DFT results

## Pd2Ag5Al in Pbam
DFT-r2SCAN results
volume: 16 Å³ per atom

## plutonium sesquicarbide in No. 220, (100) face, top layer a half layer of C, then Pu2C
DFT-r2SCAN results
moment within spheres of topmost atoms (Pu): 4.49 μB

## 2H-moly disulfide in No. 194, La_Mo
r²SCAN+rVV10 with HSE06 band edges results
remark: further charges may be stable
unpaired electrons (charge 0): 1
unpaired electrons (charge -2): 1

## Ga2AlSb3 in I-4m2, O on Sb's site, site 4f at 0 0.5 0.58, in the growth that favours it most
r²SCAN+rVV10 with HSE06 band edges results
formation energy with Fermi level at valence band top (charge +1): 2.99 eV
formation energy with Fermi level at valence band top (charge 0): 3.43 eV
formation energy with Fermi level at valence band top (charge -1): 3.93 eV
formation energy with Fermi level at valence band top (charge -2): 4.81 eV
formation energy with Fermi level at valence band top (charge -3): 5.88 eV

## KTbS2 in No. 166, Tb_K, in the growth limit that most favours this defect
r²SCAN+rVV10 with HSE06 band edges results
remark: further charges may be stable
formation energy with Fermi level at valence band top (charge +2): -4.27 eV
formation energy with Fermi level at valence band top (charge +1): -1.33 eV
formation energy with Fermi level at valence band top (charge 0): 1.81 eV

## Ac3Si2S8I in C2/c, Al on Si's site
DFT-HSE06 results
transition level above valence band (+1/-1): 0.95 eV
transition level below conduction band (+1/-1): 3.05 eV

## La6Ti3S14 in No. 143
DFT-r2SCAN results
computed band gap: 0.5 eV

## distrontium copper trioxide in No. 71, Vac_O (q = 0), oxygen-rich environment, lattice site 2d at (x, y, z) = (0.5, 0, 0.5)
DFT-r2SCAN results
unrelaxed formation energy: 3.35 eV
change of net moment: 0.0 μB

## CuHg2AlSe4 in No. 82, N_Se
r²SCAN+rVV10 with HSE06 band edges results
transition level above valence band (0/-1): 0.02 eV
transition level below conduction band (0/-1): 0.85 eV

## ferroelectric orthorhombic hafnium(IV) oxide, Ta_Hf–Zr_Hf center
DFT-HSE06 results
binding energy (positive if they attract) (Fermi level at the host's own trapped hole's level): 0.01 eV
binding energy (positive if they attract) (Fermi level at mid-gap): 0.01 eV
binding energy (positive if they attract) (between neutral defects): 0.01 eV

## Mg2OSe in Pmmn, interstitial O, in the growth that favours it most
r²SCAN with HSE06 band edges results
remark: further charges may be stable
formation energy with Fermi level in mid gap: 2.06 eV

## Sr0.333Ca2.667SiO in Pnma, random alloy
DFT-HSE06 results
remark: The cell didn't keep the structure that is given, since the atoms of one kind of site moved 0.18 Å together, so its values are those of a distorted form
computed band gap: 0.6 eV

## Tl3BS3 in No. 11, S_B
r²SCAN with HSE06 band edges results
transition level above valence band (+1/-1): 0.91 eV
transition level below conduction band (+1/-1): 0.85 eV

## Er2Ge2O7 in P41212, Er vacancy, in the growth that favours it most
r²SCAN with HSE06 band edges results
formation energy with Fermi level in mid gap: 4.31 eV

## SrBiO3 in No. 14, (10-1) face, top layer O, then O and O
DFT-r2SCAN results
outer atoms move out from slab middle (O): -0.40 Å

## zinc-blende gallium monoarsenide, Mg_Ga–Mg_Ga center
DFT-r2SCAN results
binding energy (positive if they attract) (Mg_Ga(-1) + Mg_Ga(-1) → Mg_Ga–Mg_Ga(-2)): -0.28 eV

## cadmium(II) telluride, hydrogen interstitial migration, zinc-blende, singly positive
CCSD(T) embedded in RPA+ results
remark: this method missed its lab check
migration barrier (in all three dimensions): 0.71 eV

## theta-aluminum(III) oxide, Hf_Al–Hf_Al center
DFT-HSE06 results
remark: shallow levels aren't counted
highest stable charge: 2 e

## Y3ScO6 in No. 148, Zr_Sc, 3b site (0, 0, 0.5)
r²SCAN with HSE06 band edges results
transition level above valence band (+1/0): 5.24 eV
transition level below conduction band (+1/0): 0.97 eV
transition level above valence band (0/-1): 5.48 eV
transition level below conduction band (0/-1): 0.74 eV
transition level above valence band (-1/-2): 5.94 eV
transition level below conduction band (-1/-2): 0.28 eV

## triclinic dimagnesium diborate, Vac_Mg, 2i, frac. coords. 0.27 0.63 0.9, growth conditions minimizing the defect's E_form
r²SCAN with HSE06 band edges results
remark: further charges may be stable
formation energy with Fermi level at valence band top (charge +3): 4.83 eV
formation energy with Fermi level at valence band top (charge +2): 4.89 eV
formation energy with Fermi level at valence band top (charge -1): 5.50 eV
formation energy with Fermi level at valence band top (charge -2): 8.16 eV

## RuSi0.5Sc0.5 in Pm-3m, random alloy
DFT-r2SCAN results
volume: 14 Å³ per atom

## cuspidine (Ca4Si2O7F2), Vac_Si, Wyck. 4e, frac. coords [0.23, 0.19, 0.63]
r²SCAN with HSE06 band edges results
unpaired electrons (charge +3): 1
unpaired electrons (charge +2): 0.00
unpaired electrons (charge +1): 1
unpaired electrons (charge 0): 0.00
unpaired electrons (charge -2): 0.00
unpaired electrons (charge -4): 0.00

## Y2Cu(SO4)2(TeO3)2 in No. 2
DFT-r2SCAN results
net moment: 0.0 μB per atom

## Sr3GaRhO6 in R-3c, (11-20) surface, ending in 2 Sr over 2 O, from the bulk band edges
DFT-r2SCAN results
electron affinity: -0.2 eV